DFT results

| Formula | Space group | Functional | C11 [GPa] | C12 [GPa] | C13 [GPa] | C33 [GPa] | C44 [GPa] | C66 [GPa] |
|---|---|---|---|---|---|---|---|---|
| B2CS | I-42d, tetragonal | r2SCAN | 474 | 72.7 | 98.8 | 494 | 251 | 237 |
| indium tin molybdenum oxide (InSnMoO6) | P42nm, tetragonal | r²SCAN+U and HSE06 | 267 | 182 | 160 | 402 | 95.1 | 188 |